Within GGA-PBE, HfZrGeSiO8 (I-4) ((001) in-plane biaxial strain of -0.8%) is found to have a strain perpendicular to the (001) plane of 0.747 %.
Ba3ZrTi2O9 (P4mm) (+2.25% biaxial strain in the (001) plane) was studied in GGA-PBEsol, where its strain perpendicular to the (001) plane equals -1.646 %.
tetragonal zinc phosphide ((001) in-plane biaxial strain of +2%) was studied in GGA-PBEsol, where its strain perpendicular to the (001) plane equals -2.153 %.
Within GGA-PBE, Cr6RuIrN2 (P4/mmm) (+1% biaxial strain in the (001) plane) is found to have a strain perpendicular to the (001) plane of -0.570 %.
the copper gallium iodide CuGaI4 (I-4) ((001) in-plane biaxial strain of +0.75%) was studied in GGA-PBEsol, where its strain perpendicular to the (001) plane equals -0.652 %.
GeSc2Se2Te2 (I-4m2) ((001) in-plane biaxial strain of -1.6%) was studied in GGA-PBEsol, where its strain perpendicular to the (001) plane equals 0.330 %.
Within GGA-PBE, TiNb3Ru4 intermetallic (P4/mmm) ((001) in-plane biaxial strain of -3.6%) is found to have a strain perpendicular to the (001) plane of 7.094 %.
YScPb intermetallic (I4/mmm) ((001) in-plane biaxial strain of -1.5%) was studied in GGA-PBE, where its strain perpendicular to the (001) plane equals 0.693 %.
Within PBE+D3(BJ), tetragonal stannous oxide ((001) in-plane biaxial strain of +1.5%) is found to have a strain perpendicular to the (001) plane of -1.036 %.
Within GGA-PBEsol, NbAg intermetallic (P4/mmm) ((001) in-plane biaxial strain of -1.5%) is found to have a strain perpendicular to the (001) plane of 1.663 %.
the barium titanium ruthenium oxide Ba2TiRuO6 (P4/mmm) ((001) in-plane biaxial strain of -1%) was studied in GGA-PBEsol, where its strain perpendicular to the (001) plane equals 0.703 %.
Within GGA-PBEsol, the hafnium tantalum niobium carbide Hf2Ta3Nb2C7 (I4mm) ((001) in-plane biaxial strain of +2%) is found to have a strain perpendicular to the (001) plane of -0.688 %.
Within GGA-PBE, MoAl2 intermetallic (I4_1/amd) ((001) in-plane biaxial strain of -1%) is found to have a strain perpendicular to the (001) plane of 1.375 %.
the calcium palladium germanide CaPd2Ge2 (I4/mmm) ((001) in-plane biaxial strain of +3%) was studied in r²SCAN, where its strain perpendicular to the (001) plane equals -3.468 %.
Within GGA-PBE, Fe3Ni2 intermetallic (P4/mmm) ((001) in-plane biaxial strain of +1.2%) is found to have a strain perpendicular to the (001) plane of -1.213 %.
α-copper indium diselenide ((001) in-plane biaxial strain of +1.5%) was studied in GGA-PBEsol, where its strain perpendicular to the (001) plane equals -2.019 %.
Ba4PbTi5O15 (P4/mmm) (+2.25% biaxial strain in the (001) plane) was studied in GGA-PBE, where its strain perpendicular to the (001) plane equals -1.541 %.
TiSiN (I4_1md) ((001) in-plane biaxial strain of +0.8%) was studied in GGA-PBE, where its strain perpendicular to the (001) plane equals -0.634 %.
Within GGA-PBEsol, PdNi6Al (P4/mmm) (+0.8% biaxial strain in the (001) plane) is found to have a strain perpendicular to the (001) plane of -1.035 %.
Within GGA-PBEsol, Ti2CN (P4/mmm) ((001) in-plane biaxial strain of +1%) is found to have a strain perpendicular to the (001) plane of -0.391 %.
Within GGA-PBEsol, delta′-dititanium nitride ((001) in-plane biaxial strain of -0.8%) is found to have a strain perpendicular to the (001) plane of 0.453 %.
Within PBE+D3(BJ), the lead tin oxide PbSnO2 (P4/nmm) ((001) in-plane biaxial strain of -0.8%) is found to have a strain perpendicular to the (001) plane of 0.865 %.
Within GGA-PBEsol, the tungsten molybdenum oxide W3MoO12 (P4mm) ((001) in-plane biaxial strain of -0.75%) is found to have a strain perpendicular to the (001) plane of 0.709 %.
Within r²SCAN, Pb2ZrTaO6 (P4/mmm) (-0.75% biaxial strain in the (001) plane) is found to have a strain perpendicular to the (001) plane of 0.486 %.
MnRuCo2Pt2Ni2 (P4/mmm) ((001) in-plane biaxial strain of -3.6%) was studied in GGA-PBE, where its strain perpendicular to the (001) plane equals 4.406 %.
Within GGA-PBE, Mn2PdZn intermetallic (P4/mmm) ((001) in-plane biaxial strain of +2.4%) (remark: not the ground state) is found to have a strain perpendicular to the (001) plane of -3.088 %.
Within r²SCAN, SnGeTe2 (P4/mmm) ((001) in-plane biaxial strain of +3%) is found to have a strain perpendicular to the (001) plane of -0.082 %.
TiNbRu2 intermetallic (P4/mmm) ((001) in-plane biaxial strain of +1%) was studied in GGA-PBEsol, where its strain perpendicular to the (001) plane equals -1.200 %.
orthorhombic Tl2201 (Cmce) ((001) in-plane biaxial strain of -2.4%) was studied in GGA-PBE (remark: doubtful), where its strain perpendicular to the (001) plane equals 1.968 %.
MgZn4O5 (I-4) (-2% biaxial strain in the (001) plane) was studied in GGA-PBEsol, where its strain perpendicular to the (001) plane equals 2.962 %.
tetragonal SrTiO3 (I4/mcm) (-2.4% biaxial strain in the (001) plane) was studied in GGA-PBE, where its strain perpendicular to the (001) plane equals 1.869 %.
Within r²SCAN, BST50 (I4mm) ((001) in-plane biaxial strain of +2.4%) is found to have a strain perpendicular to the (001) plane of -2.173 %.